Relaxed structures from a DFT study of a free-standing (111) film of 6 cation layers cut from cubic (fluorite, Fm-3m) CeO2; 1×2 cell, bare, doped with 1 Zr for Ce per 102 Å² cell

They can include metastable forms, forms that only their symmetry keeps from distorting, and reference structures, such as a clean host or a free molecule. Many lattices were held, and may come from another functional. Learned potentials proposed many of the starting structures, and made any amorphous part.

A film (47 Ce, 96 O and 1 Zr atoms), relaxed in r2SCAN+rVV10:
144
Lattice="7.6747 0 0 7.6747 13.293 0 0 0 31.2" pbc="T T F"
O 0.001 0.002 7.016
O 3.84 0.002 7.016
O 1.92 3.326 7.017
O 5.758 3.325 7.017
O 3.839 6.649 7.016
O 7.677 6.648 7.016
O 5.758 9.972 7.016
O 9.595 9.972 7.016
Ce 1.92 1.11 7.777
Ce 5.757 1.11 7.777
Ce 3.839 4.433 7.777
Ce 7.676 4.433 7.777
Ce 5.757 7.757 7.776
Ce 9.595 7.756 7.776
Ce 7.676 11.08 7.776
Ce 11.513 11.08 7.776
O 3.838 2.217 8.568
O 7.677 2.217 8.568
O 5.758 5.542 8.567
O 9.595 5.541 8.568
O 7.676 8.864 8.567
O 11.514 8.864 8.567
O 9.595 12.188 8.567
O 13.432 12.187 8.568
O 1.92 1.11 10.092
O 5.757 1.11 10.091
O 3.839 4.433 10.091
O 7.676 4.433 10.091
O 5.758 7.757 10.091
O 9.595 7.757 10.09
O 7.677 11.079 10.091
O 11.513 11.079 10.091
Ce 3.839 2.218 10.888
Ce 7.676 2.218 10.888
Ce 5.757 5.541 10.888
Ce 9.595 5.541 10.888
Ce 7.676 8.864 10.888
Ce 11.513 8.864 10.888
Ce 9.595 12.187 10.888
Ce 13.432 12.187 10.888
O 0.001 0.001 11.671
O 3.84 0.001 11.671
O 1.92 3.326 11.67
O 5.757 3.326 11.672
O 7.677 6.649 11.67
O 11.512 6.649 11.67
O 5.757 9.973 11.67
O 9.595 9.971 11.672
O 3.838 2.217 13.24
O 7.677 2.217 13.24
O 5.757 5.543 13.239
O 9.594 5.54 13.242
O 7.674 8.863 13.24
O 11.515 8.863 13.24
O 9.594 12.187 13.24
O 13.432 12.186 13.242
Ce 0.001 0.001 14.023
Ce 3.838 0.001 14.023
Ce 1.92 3.326 14.023
Ce 5.757 3.326 14.022
Ce 7.676 6.649 14.024
Ce 11.513 6.649 14.024
Ce 5.757 9.971 14.023
Ce 9.594 9.97 14.024
O 1.92 1.109 14.807
O 5.757 1.112 14.806
O 3.841 4.433 14.805
O 7.672 4.433 14.805
O 5.757 7.755 14.811
O 9.594 7.758 14.805
O 7.678 11.076 14.807
O 11.511 11.076 14.807
O 5.757 3.326 16.377
O 9.594 3.331 16.368
O 7.682 6.646 16.372
O 11.505 6.646 16.372
O 9.594 9.967 16.378
O 13.431 9.975 16.373
O 7.673 13.29 16.37
O 11.515 13.29 16.37
Ce 1.919 1.107 17.151
Ce 5.756 1.11 17.153
Ce 3.839 4.433 17.156
Ce 7.674 4.433 17.156
Ce 5.756 7.757 17.158
Ce 9.594 7.755 17.16
Ce 7.675 11.076 17.158
Ce 11.512 11.076 17.158
O 3.83 2.214 17.928
O 7.683 2.214 17.928
O 5.756 5.555 17.93
O 7.667 8.858 17.94
O 11.52 8.858 17.941
O 9.594 12.186 17.937
O 13.431 12.19 17.948
O 9.594 5.534 17.956
O 1.919 1.102 19.512
O 5.756 1.134 19.505
O 3.868 4.424 19.507
O 7.644 4.424 19.507
O 5.756 7.759 19.535
O 9.593 7.768 19.504
O 7.679 11.067 19.505
O 11.507 11.067 19.505
Ce 3.831 2.212 20.283
Ce 7.68 2.212 20.283
Ce 5.756 5.548 20.292
Ce 9.593 5.537 20.296
Ce 7.677 8.864 20.301
Ce 11.51 8.864 20.301
Ce 9.593 12.181 20.292
Ce 13.431 12.187 20.292
O 9.593 3.35 21.048
O 7.713 6.64 21.09
O 11.473 6.64 21.09
O 9.593 9.972 21.108
O 13.43 9.998 21.103
O 11.524 13.273 21.07
O 15.337 13.274 21.07
O 5.756 3.318 21.198
O 3.766 2.183 22.545
O 7.745 2.183 22.545
O 5.756 5.594 22.544
O 7.657 8.85 22.615
O 11.529 8.85 22.616
O 9.593 12.221 22.61
O 13.431 12.236 22.65
O 9.593 5.482 22.686
Zr 5.755 3.341 23.285
Ce 3.838 0.042 23.38
Ce 7.674 0.042 23.38
Ce 1.918 3.277 23.365
Ce 3.866 6.62 23.399
Ce 7.646 6.619 23.399
Ce 9.593 9.964 23.412
Ce 13.431 9.979 23.41
O 5.755 1.339 24.043
O 4.041 4.321 24.054
O 7.47 4.321 24.053
O 9.593 7.745 24.149
O 1.918 1.126 24.184
O 5.755 7.727 24.179
O 7.675 11.077 24.151
O 11.51 11.078 24.151

A film (47 Ce, 96 O and 1 Zr atoms), relaxed in r2SCAN+rVV10:
144
Lattice="7.6747 0 0 7.6747 13.293 0 0 0 31.1" pbc="T T F"
O 3.826 0.009 6.994
O 7.664 0.009 6.994
O 5.745 3.332 6.995
O 9.582 3.332 6.994
O 7.664 6.654 6.996
O 11.501 6.654 6.996
O 9.582 9.978 6.995
O 13.42 9.978 6.994
Ce 1.908 1.117 7.754
Ce 5.745 1.117 7.754
Ce 3.826 4.439 7.756
Ce 7.664 4.439 7.756
Ce 5.745 7.763 7.756
Ce 9.582 7.763 7.757
Ce 7.663 11.086 7.754
Ce 11.501 11.086 7.754
O 3.826 2.224 8.546
O 7.664 2.224 8.546
O 5.745 5.547 8.547
O 9.582 5.547 8.547
O 7.663 8.87 8.546
O 11.501 8.87 8.546
O 9.582 12.194 8.544
O 13.42 12.194 8.544
O 1.908 1.117 10.068
O 5.745 1.117 10.068
O 3.827 4.439 10.071
O 7.664 4.439 10.071
O 5.746 7.762 10.07
O 9.583 7.762 10.07
O 7.664 11.087 10.068
O 11.501 11.087 10.068
Ce 3.827 2.223 10.867
Ce 7.665 2.223 10.867
Ce 5.746 5.547 10.867
Ce 9.583 5.546 10.869
Ce 7.664 8.871 10.867
Ce 11.502 8.871 10.867
Ce 9.583 12.194 10.864
Ce 13.421 12.193 10.866
O 3.828 0.009 11.648
O 7.664 0.009 11.648
O 9.583 9.979 11.647
O 13.421 9.98 11.649
O 5.746 3.33 11.651
O 9.583 3.33 11.652
O 7.665 6.655 11.65
O 11.501 6.655 11.65
O 3.828 2.222 13.223
O 7.665 2.222 13.223
O 5.746 5.546 13.218
O 9.584 5.545 13.223
O 7.665 8.872 13.219
O 11.502 8.872 13.219
O 9.584 12.195 13.213
O 13.421 12.195 13.219
Ce 3.827 0.005 14.001
Ce 7.667 0.005 14.001
Ce 5.747 3.33 14.002
Ce 9.584 3.327 14.007
Ce 7.665 6.657 14
Ce 11.503 6.657 14
Ce 9.584 9.982 13.999
Ce 13.422 9.982 14.008
O 1.91 1.107 14.789
O 5.747 1.112 14.789
O 3.833 4.439 14.787
O 7.661 4.439 14.787
O 5.747 7.761 14.781
O 9.584 7.767 14.782
O 7.67 11.091 14.783
O 11.499 11.09 14.783
O 9.585 3.328 16.348
O 13.422 9.981 16.346
O 3.831 0.001 16.359
O 7.664 0.001 16.359
O 5.748 3.316 16.358
O 7.669 6.665 16.35
O 11.5 6.665 16.35
O 9.585 9.986 16.351
Ce 1.91 1.093 17.149
Ce 5.748 1.111 17.13
Ce 3.827 4.437 17.131
Ce 7.668 4.437 17.131
Ce 5.747 7.77 17.13
Ce 9.585 7.766 17.124
Ce 7.68 11.094 17.147
Ce 11.49 11.094 17.147
O 3.812 2.211 17.92
O 7.683 2.211 17.92
O 5.747 5.546 17.899
O 9.585 5.549 17.903
O 7.664 8.892 17.916
O 11.506 8.893 17.916
O 13.423 12.168 17.932
O 9.585 12.193 17.959
O 1.911 0.996 19.51
O 5.748 1.108 19.474
O 3.83 4.437 19.468
O 7.665 4.437 19.468
O 5.748 7.763 19.466
O 9.585 7.77 19.467
O 7.767 11.143 19.507
O 11.404 11.144 19.507
Ce 9.585 5.543 20.246
Ce 7.68 8.893 20.242
Ce 11.491 8.893 20.242
Zr 9.587 12.189 20.238
Ce 13.423 12.2 20.25
Ce 3.819 2.196 20.252
Ce 7.676 2.196 20.252
Ce 5.748 5.545 20.25
O 5.748 3.32 21.049
O 9.585 3.312 21.023
O 7.671 6.657 21.046
O 11.499 6.658 21.046
O 9.586 10.029 21.011
O 13.423 9.995 21.006
O 7.705 13.275 21.014
O 11.466 13.274 21.014
O 9.586 12.191 22.426
O 7.665 8.885 22.546
O 11.506 8.885 22.546
O 13.423 12.191 22.548
O 3.818 2.214 22.555
O 7.678 2.214 22.555
O 5.748 5.549 22.57
O 9.585 5.531 22.555
Ce 0.007 0 23.313
Ce 3.815 0 23.314
Ce 5.748 3.316 23.349
Ce 9.585 3.328 23.349
Ce 7.672 6.653 23.344
Ce 11.499 6.653 23.344
Ce 9.586 10.003 23.308
Ce 13.423 9.977 23.335
O 1.911 1.073 24.092
O 5.748 1.124 24.08
O 3.819 4.43 24.106
O 7.677 4.43 24.106
O 5.748 7.788 24.099
O 9.585 7.751 24.082
O 7.692 11.1 24.084
O 11.479 11.1 24.084

A film (47 Ce, 96 O and 1 Zr atoms), relaxed in r2SCAN+rVV10:
144
Lattice="7.6747 0 0 7.6747 13.293 0 0 0 31.1" pbc="T T F"
O 3.838 0.005 6.997
O 7.675 0.005 6.997
O 5.757 3.329 6.998
O 9.594 3.329 6.999
O 3.84 6.649 7.001
O 7.676 6.65 7.001
O 5.757 9.973 7.002
O 9.595 9.974 7
Ce 1.919 1.111 7.759
Ce 5.757 1.112 7.755
Ce 3.839 4.434 7.76
Ce 7.676 4.434 7.76
Ce 5.757 7.758 7.762
Ce 9.595 7.758 7.76
Ce 7.676 11.082 7.76
Ce 11.512 11.082 7.76
O 3.838 2.22 8.549
O 7.675 2.22 8.549
O 9.594 12.191 8.55
O 13.431 12.191 8.548
O 5.758 5.541 8.555
O 9.595 5.542 8.552
O 7.676 8.865 8.551
O 11.513 8.865 8.551
O 1.919 1.114 10.073
O 5.757 1.113 10.069
O 3.837 4.432 10.077
O 7.678 4.432 10.077
O 5.757 7.758 10.077
O 9.594 7.757 10.074
O 7.675 11.082 10.073
O 11.513 11.082 10.073
Ce 3.841 2.215 10.87
Ce 7.674 2.215 10.87
Ce 5.758 5.537 10.876
Ce 9.595 5.54 10.871
Ce 7.676 8.867 10.869
Ce 11.513 8.867 10.869
Ce 9.594 12.193 10.877
Ce 13.432 12.194 10.868
O 9.594 9.973 11.649
O 3.841 0.007 11.65
O 7.673 0.007 11.65
O 1.92 3.319 11.662
O 5.758 3.32 11.656
O 7.678 6.649 11.654
O 11.511 6.649 11.654
O 13.432 9.98 11.653
O 3.846 2.208 13.231
O 7.669 2.208 13.231
O 5.758 5.538 13.225
O 9.595 5.529 13.226
O 7.673 8.872 13.219
O 11.516 8.872 13.219
O 9.594 12.191 13.22
O 13.432 12.205 13.224
Ce 3.851 0.01 14.02
Ce 7.664 0.01 14.02
Ce 1.92 3.32 14
Ce 5.758 3.306 14.021
Ce 3.841 6.648 14
Ce 7.675 6.648 14
Ce 9.595 9.98 13.998
Ce 13.432 9.978 13.994
O 1.92 1.095 14.794
O 3.846 4.419 14.788
O 7.67 4.419 14.788
O 5.758 7.765 14.775
O 9.595 7.756 14.77
O 7.675 11.096 14.781
O 11.514 11.097 14.781
O 5.757 1.11 14.866
O 3.842 6.645 16.332
O 7.674 6.644 16.332
O 9.595 9.978 16.331
O 13.432 9.988 16.342
O 3.911 0.045 16.362
O 7.605 0.045 16.362
O 5.758 3.238 16.364
O 1.921 3.308 16.356
Ce 1.92 1.109 17.112
Zr 5.758 1.109 17.109
Ce 3.851 4.405 17.117
Ce 7.665 4.404 17.117
Ce 5.758 7.755 17.113
Ce 9.595 7.755 17.112
Ce 7.665 11.106 17.108
Ce 11.525 11.106 17.108
O 3.912 2.173 17.86
O 7.604 2.173 17.86
O 5.758 5.522 17.883
O 9.595 5.533 17.894
O 7.674 8.866 17.892
O 11.517 8.866 17.892
O 9.595 12.203 17.868
O 13.433 12.275 17.858
O 1.921 1.124 19.432
O 5.758 1.109 19.361
O 3.841 4.414 19.446
O 7.676 4.414 19.446
O 7.67 11.092 19.439
O 11.521 11.092 19.439
O 5.758 7.746 19.453
O 9.596 7.755 19.457
Ce 3.853 2.208 20.206
Ce 7.664 2.208 20.206
Ce 5.758 5.533 20.234
Ce 9.596 5.531 20.229
Ce 7.676 8.863 20.227
Ce 11.516 8.863 20.227
Ce 9.596 12.191 20.227
Ce 13.433 12.207 20.204
O 3.847 0.01 21.01
O 7.67 0.01 21.009
O 1.922 3.319 21.021
O 5.758 3.306 21.017
O 3.842 6.639 21.024
O 7.675 6.639 21.024
O 5.758 9.974 21.016
O 9.596 9.981 21.016
O 3.844 2.211 22.546
O 7.674 2.211 22.545
O 5.759 5.53 22.543
O 9.596 5.538 22.548
O 7.679 8.863 22.541
O 11.513 8.863 22.542
O 9.596 12.193 22.533
O 13.433 12.192 22.539
Ce 3.843 0.004 23.334
Ce 7.675 0.005 23.334
Ce 1.922 3.317 23.326
Ce 5.759 3.319 23.338
Ce 3.84 6.643 23.337
Ce 7.677 6.643 23.337
Ce 5.759 9.975 23.325
Ce 9.596 9.971 23.333
O 1.921 1.106 24.095
O 5.76 1.105 24.103
O 3.842 4.431 24.094
O 7.675 4.43 24.094
O 5.759 7.751 24.089
O 9.596 7.756 24.094
O 7.679 11.079 24.089
O 11.513 11.08 24.09
